Simulation summary

ordered Hf0.5Zr0.5S1.5Se0.5 (space group Cm, monoclinic); RPA@r2SCAN; enthalpy of formation -1.7 eV atom⁻¹
TlPbGeO3F (space group P-6m2); DFT-LDA; mean atomic volume 18 Å^3/atom
ordered ZrS1.25Se0.5Te0.25 (space group P3m1, trigonal), under an applied pressure of 8 GPa; rev-vdW-DF2; mean atomic volume 21 Å^3/atom
BaMn2Pb2 (space group I4/mmm, tetragonal), same cell size and shape as BaMn2Sn2; DFT (PBEsol); DOS within ~0.2 eV of EF 0.374 states/eV per atom; maximum local spin moment 3.605 μ_B
BaTi2InO6 (space group Cm, monoclinic); r2SCAN meta-GGA; mean atomic volume 16 Å^3/atom
ordered Sn0.5Ge0.5O2 (space group I4_1/amd, tetragonal); HSE06 hybrid DFT; CBM effective mass 0.21 m_0
ZrNiGe (space group Pnma, orthorhombic); r2SCAN meta-GGA; largest Ni–ligand distance in the first coordination shell 3.121 Å
La4Al2O (space group I4/mmm, tetragonal); mBEEF; enthalpy of formation -1.1 eV atom⁻¹